Simulation summary

Crystal  Space group  System  Method  Remark  Result  observed
α-WC  -  +3% equibiaxial strain in (11-20)  r2SCAN+SOC  -  DOS near EF (about ±0.2 eV) 0.119 states/eV per atom; energy difference ΔE with respect to the unstrained lattice 51.46 meV per atom; mean biaxial stress (tension positive) 25.32 GPa  -
Cs3KPt2H4  P-4m2  -  r2SCAN  -  computed band gap 1.92 eV  -
La2Te3  R-3c  -  PET-MAD-S 1.6 (machine-learned potential)  -  lowest Γ-point phonon frequency excluding acoustic modes (imaginary reported as negative) 57.75 cm⁻¹; directionally averaged lattice thermal conductivity κL at 300 K 1.762 W/(m·K); lattice contribution to the thermal conductivity normal to the c axis at 300 K 1.592 W/(m·K); lattice thermal conductivity parallel to c (300 K) 2.102 W/(m·K); κl,avg (300 K, no isotope scattering) 1.775 W/(m·K)  La2Te3 (Th3P4 type, I-43d): thermal conductivity 0.7 W/(m K)
PbSi5  C2/m  -  HSE06  -  computed band gap 0.57 eV  -
Au4AgIn  C2/m  -  HSE06  -  DOS near EF (about ±0.2 eV) 0.267 states/eV per atom; GH 22.70 GPa; Hill-averaged Young's modulus 64.07 GPa; ν (Hill average) 0.411; polycrystalline longitudinal sound velocity 3.127 km/s; shear sound speed (polycrystalline) 1.214 km/s  -
Ca2Co2BSi  Immm  -1% equibiaxial strain in (100)  r2SCAN  -  V/N 17.5 Å³ per atom  -
Co2SbAsS2  P21  uniaxial strain ε = +1% along [001]  PBEsol  without LO-TO splitting  highest optical phonon frequency at Γ 383 cm⁻¹  -
SnPb2O4  P1  +1.5% biaxial strain in the (001) plane  TASK  -  computed band gap 2.73 eV  -
AgZnAlS3  Cm  -  GW (G₀W₀@HSE06)  -  computed minimum direct band gap 3.010 eV  -
FrAlO2  Fd-3m  -  TASK  -  computed band gap 6.61 eV  -
BaCu2Se2  P-3m1  -  r2SCAN  without LO-TO splitting  highest optical phonon frequency at Γ 184 cm⁻¹  -
SrCaNI  R-3m  -  PET-OMAD-S+D3(BJ) (machine-learned potential)  -  GH 36.12 GPa; Hill-averaged Young's modulus 89.06 GPa; single-crystal elastic constant C11 109.4 GPa; single-crystal elastic constant C12 34.11 GPa; single-crystal elastic constant C13 28.43 GPa; single-crystal elastic constant C33 100.3 GPa  -
ZnIn2SnN4  Pmm2  -  PBEsol  -  GH 55.55 GPa; Hill-averaged Young's modulus 146.8 GPa; maximum zone-centre phonon frequency ω_max of the modelled cell 626.9 cm⁻¹; ν (Hill average) 0.321; polycrystalline longitudinal sound velocity 5.595 km/s; shear sound speed (polycrystalline) 2.873 km/s  -
Sr2AgP  R-3m  -  PBEsol  -  enthalpy of formation -0.62 eV/atom  -
SrThBr6  R-3  +2% equibiaxial strain in (0001)  PET-OMat-S+D3(BJ) (machine-learned potential)  -  energy difference ΔE with respect to the unstrained lattice 2.074 meV per atom; mean biaxial stress (tension positive) 0.421 GPa  -
ZnTi5  P-6m2  -  r2SCAN-L  -  enthalpy of formation 0.00 eV/atom  -
In2Ga2AsSb3  Pm  -  HSE06  -  V/N 30.3 Å³ per atom  -
YZrB4  P6/mmm  2 + 2 superlattice  HSE12s  -  DOS near EF (about ±0.4 eV) 0.177 states/eV per atom  -
Sb3As  R-3m  -  HSE06  without LO-TO splitting  highest optical phonon frequency at Γ 196 cm⁻¹  -
LaAg4Ga2  I4/mmm  -  PBEsol  -  DOS near EF (about ±0.2 eV) 0.391 states/eV per atom; GH 27.24 GPa; Hill-averaged Young's modulus 74.30 GPa; single-crystal elastic constant C11 137.1 GPa; single-crystal elastic constant C12 79.64 GPa; single-crystal elastic constant C13 53.87 GPa  -
Hf2CuIn  P4/mmm  -  PBEsol  -  single-crystal elastic constant C13 109.8 GPa; single-crystal elastic constant C33 151.9 GPa; single-crystal elastic constant C44 61.81 GPa; orientationally averaged unscreened plasma frequency 3.776 eV; ab-plane unscreened plasma frequency 3.974 eV; Drude ħω_p (c-axis component) 3.345 eV  -
AlHf4N4  I4/m  -  PET-OMat-S (machine-learned potential)  -  GH 69.93 GPa; Hill-averaged Young's modulus 185.7 GPa; single-crystal elastic constant C11 237.9 GPa; single-crystal elastic constant C12 178.9 GPa; single-crystal elastic constant C13 77.58 GPa; single-crystal elastic constant C33 499.3 GPa  -
Sc3Rh2  P-3m1  -  r2SCAN  -  V/N 19.5 Å³ per atom  -
TaIrGe  P-6m2  keeping the HfIrGe lattice  PBEsol  -  electron-phonon resistivity at 300 K 31.2 μΩ cm  -